{"compound": "trigonal Se7 Ta1 Te1 W3", "space_group": "P3m1", "method": "r²SCAN+rVV10", "a-axis length [Å]": 3.360, "c lattice constant [Å]": 26.51}